First-principles data

formula  functional  remark  reaction energy at infinite separation of the adsorbed species [eV]
CH₃CCH(ads) → CH₃CC(ads) + H(ads) on Si-terminated tetragonal MoSi₂(112)  r2SCAN+rVV10//rev-vdW-DF2  not checked against measurements; the surface itself rearranges  -0.35